DFT results

Compound	Case	Theory	Remark	Shortest O–Ru bond length between adsorbate and surface [Å]	O–C bond length in the adsorbate [Å]	C–H bond length in the adsorbate [Å]
HCOO adsorbed on Ru(10-15) precovered with 8.9 O per nm²	1.35 nm² cell	rev-vdW-DF2	the search may have missed a lower arrangement of the layer	2.09	1.27	1.10